{"compound": "cubic BP (110)", "system": "4.8-Å-thick slab", "method": "r2SCAN", "mean distance to the nearest neighbour [Å]": 1.922, "distance between the film's outermost nuclei [Å]": 3.522, "shortest distance between two atoms [Å]": 1.913}
{"compound": "Ga3Al4As2Sb5", "space_group": "P1", "system": "substitutional Ge on the Al site (site 3 of 4), 1 of 8 replaced", "method": "PBEsol", "substitution energy [eV]": 1.04}
{"compound": "Ta5B2Ge", "space_group": "Fmmm", "system": "substitutional Zr on the Ta site (4-fold site), 1 of 20 replaced", "method": "PBEsol", "substitution energy [eV]": 1.00}
{"compound": "HfNb2Mo", "space_group": "F-43m", "system": "substitutional Ta on the Hf site, 1 of 8 replaced", "method": "HSE06", "remark": "doubtful: it includes the strain energy of another functional's geometry", "substitution energy [eV]": -0.67}
{"compound": "RbCuO2 (100)", "space_group": "Cmcm", "system": "7.3-Å-thick slab", "method": "PBEsol", "surface energy [J/m2]": 0.25}
{"compound": "FePd2O6", "system": "substitutional Co on the Pd site in a sheet, 1 of 8 replaced", "method": "HSE06", "remark": "doubtful: it includes the strain energy of another functional's geometry", "substitution energy [eV]": -2.37}
{"compound": "IrCoPt", "space_group": "I4mm", "system": "substitutional Mn on the Ir site, 1 of 18 replaced", "method": "PBEsol", "remark": "doubtful", "net spin moment of the cell [μB]": 1.966}
{"compound": "Hf5Zn", "space_group": "P4/mmm", "system": "neutral Hf interstitial, 24-atom cell, Zn-rich", "method": "HSE06", "remark": "doubtful: it includes the strain energy of another functional's geometry", "formation energy [eV]": 5.19}
{"compound": "NbPdTe2", "space_group": "P21/c", "method": "rev-vdW-DF2", "density of states within about 0.4 eV of the Fermi level [states/eV per atom]": 0.494}
{"compound": "MgLaCuP2", "space_group": "P3m1", "method": "PBEsol", "volume [Å³/atom]": 20.0}
{"compound": "Pb2TiNbO6", "space_group": "Fm-3m", "system": "substitutional Bi on the Pb site, 1 of 8 replaced", "method": "r2SCAN", "lattice constant a [Å]": 7.997, "mean distance from the doped site to its 12 nearest neighbours [Å]": 2.789, "change in volume per atom [%]": 0.029}
{"compound": "BaSrAu2Sn", "space_group": "C2", "method": "r²SCAN+rVV10", "density of states within about 0.4 eV of the Fermi level [states/eV per atom]": 0.332}
{"compound": "In5CP3N", "space_group": "Cm", "method": "PBEsol", "density of states within about 0.4 eV of the Fermi level [states/eV per atom]": 0.459}
{"compound": "CdZn2Se3 (010)", "space_group": "Cc", "system": "18.4-Å-thick slab", "method": "r2SCAN", "ionization energy [eV]": 5.91}
{"compound": "Ru4Pt (10-10)", "space_group": "P6_3/mmc", "system": "7.0-Å-thick slab", "method": "HSE06", "remark": "doubtful: it includes the strain energy of another functional's geometry", "surface energy [J/m2]": 2.82}
{"compound": "RbKCdO2 (110)", "space_group": "I4mm", "system": "11.3-Å-thick slab", "method": "LDA", "ionization energy [eV]": 3.97}
{"compound": "AuSn (110)", "space_group": "P4/mmm", "system": "4.9-Å-thick slab", "method": "PBEsol", "surface energy [J/m2]": 0.49}
{"compound": "BaPtZn", "space_group": "P63/mmc", "system": "(11-20) surface, 8.8 Å film", "method": "r2SCAN", "work function [eV]": 2.77}
{"compound": "TiAl", "space_group": "P3m1", "system": "substitutional Ta on the Ti site (site 1 of 5), 1 of 20 replaced", "method": "r2SCAN", "lattice constant a [Å]": 2.911, "lattice constant c [Å]": 22.63, "mean distance from the doped site to its 12 nearest neighbours [Å]": 2.879, "change in volume per atom [%]": 0.006}
{"compound": "Al5As3Sb2", "space_group": "R3m", "method": "PET-MAD-S 1.6 (machine-learned potential)", "formation energy [eV/atom]": -0.43}
{"compound": "Mg2Cd2S3Se", "space_group": "R3m", "system": "substitutional Au on the Cd site (next to 1 S and 3 Se), 1 of 8 replaced", "method": "r2SCAN", "remark": "doubtful: the moment doesn't fit the electron count, so bands are partly filled on this k-mesh", "net spin moment of the cell [μB]": 0.778, "largest spin moment on one atom [μB]": 0.174}
{"compound": "Ga7AsSb6", "space_group": "Imm2", "system": "neutral As antisite on the Sb site (site 2 of 3), 28-atom supercell", "method": "r2SCAN", "mean outward shift of the defect site's first shell of neighbours [Å]": -0.137, "largest shift of a host atom [Å]": 0.153}
{"compound": "KNa2P (110)", "space_group": "Fm-3m", "system": "7.6-Å-thick slab", "method": "LDA", "ionization energy [eV]": 2.75}
{"compound": "IrNiCu2 (110)", "space_group": "P4mm", "system": "7.4-Å-thick slab", "method": "r²SCAN+rVV10", "work function [eV]": 5.04}
{"compound": "SrPdTe (110)", "space_group": "I4_1md", "system": "14.1-Å-thick slab", "method": "HSE06", "surface energy [J/m2]": 0.50}
{"compound": "CsHg2InSe4 (100)", "space_group": "I222", "system": "13.7-Å-thick slab", "method": "PET-MAD-S 1.6+D3(BJ) (machine-learned potential)", "surface energy [J/m2]": 0.47}
{"compound": "Ba4Pd5Rh3Cd4", "space_group": "Cm", "method": "PET-OMat-S (machine-learned potential)", "transverse speed of sound in a polycrystal [km/s]": 1.421, "elastic Debye temperature [K]": 158.8}
{"compound": "Hf2ZrIn3", "space_group": "Cmmm", "method": "r²SCAN+SOC", "formation energy [eV/atom]": -0.32}
{"compound": "AgBSe2", "space_group": "P1", "system": "substitutional Sb on the Se site (site 2 of 4), 1 of 16 replaced", "method": "CAM-B3LYP", "remark": "doubtful: differences from other cells or methods may come from unequal k-meshes, smearings or other settings", "largest spin moment on one atom [μB]": 0.210}
{"compound": "Mg4Pd3", "space_group": "R-3", "system": "neutral vacancy on the Mg sublattice (next to 7 Mg and 7 Pd), 28-atom supercell", "method": "HSE06", "remark": "doubtful: a label or description may not fit the structure that was computed", "density of states within about 0.4 eV of the Fermi level [states/eV per atom]": 0.335}
{"compound": "LaAlGe", "space_group": "P-6m2", "system": "neutral vacancy on the La sublattice, 24-atom supercell", "method": "PBEsol", "mean outward shift of the defect site's first shell of neighbours [Å]": -0.142, "largest shift of a host atom [Å]": 0.466}
{"compound": "BaCo2Ga5", "space_group": "Immm", "system": "(100) surface, 8.1 Å film", "method": "r2SCAN", "mean distance to the nearest neighbour [Å]": 2.470, "distance between the film's outermost nuclei [Å]": 6.721, "shortest distance between two atoms [Å]": 2.258}